## Hg3Se2Te (Cc), (010) surface, 13.3 Å film
mBEEF results
remark: doubtful: it includes the strain energy of another functional's geometry
surface energy per unit area: 0.12 J/m²

## KTlCl2 (R3m), (11-20) surface, 10.8 Å film
hybrid DFT (HSE06) results
surface energy per unit area: 0.16 J/m²